Simulation summary

gaseous CoCp(vtms), name: (cyclopentadienyl)(vinyltrimethylsilane)cobalt by PBE0-D3(BJ)//ωB97X-D3(BJ) (remark: the singlet is spin-contaminated, so the true gap is probably about twice this) => singlet–triplet electronic energy gap (ES − ET) 0.53 eV